DFT results

Within r²SCAN, aluminum on the boron site (Al<sub>B</sub>) in cubic yttrium hexaboride (space group Pm-3m) (1 out of 24) is found to have a density of states within about 0.4 eV of the Fermi level of 0.132 states/eV per atom. Within GAM, lead on the magnesium site (Pb<sub>Mg</sub>) in rhombohedral AuBa<sub>2</sub>Mg (space group R3m) (1 out of 7) is found to have a density of states within about 0.4 eV of the Fermi level of 1.047 states/eV per atom.